Calculated properties

1. thenardite (Na2SO4) in Fddd, (001) surface, 12.3 Å film: HSE06@PBE ionisation energy 8.38 eV
2. WZ AlAs (11-20), 10.0 Å film: DFT-PBE ionisation energy 5.45 eV [expt.: AlAs (F-43m): ionisation energy 6 eV]
3. SrBi2O4, sheet: DFT-PBEsol ionisation energy 4.82 eV
4. Si2CN4 in Aea2, (100) surface, 8.3 Å film: DFT (LDA) ionisation energy 6.75 eV
5. ordered CdSe0.5Te0.5 (11-20) in P3m1, 6.8 Å film: HSEsol ionisation energy 6.21 eV
6. diamond (C), (111) surface, 10.3 Å film, hydrogen-capped: HSE06@PBE ionisation energy 4.14 eV
7. ordered Sn0.25Si0.25Ge0.5 (110) in I-42d, 6.3 Å film, hydrogen-capped: DFT-PBE ionisation energy 4.72 eV
8. Al4TeSeS2, sheet: RPBE (remark: doubtful) ionisation energy 5.15 eV
9. chalcopyrite In0.5Ga0.5P (110) in I-42d, 6.0 Å film: HSE06@PBE ionisation energy 5.71 eV
10. LiNiO2 (100) in C2/m, 4.7 Å film: DFT (LDA) ionisation energy 6.94 eV
11. SnGeSi (010) in Cm, 8.3 Å film, hydrogen-capped: revPBE+D3(BJ) ionisation energy 4.64 eV
12. In2NP in Pmn21, (100) surface, 5.7 Å film: DFT-PBEsol ionisation energy 5.13 eV
13. Al2CO (11-20) in P-6m2, 8.6 Å film: DFT (LDA) ionisation energy 5.35 eV
14. GeBiSbTe4 in R3m, sheet, 1 layer: r2SCAN+rVV10 (remark: doubtful) ionisation energy 5.13 eV
15. Sc3Al2N5 in C2/m, (100) surface, 13.9 Å film: DFT-PBE ionisation energy 4.50 eV
16. monoclinic HfO2 (001) in P21/c, 5.2 Å film: DFT-PBEsol (remark: doubtful: the cells may differ in a second way, such as a distortion that only some of them made, so their differences needn't come from the stated change) ionisation energy 7.18 eV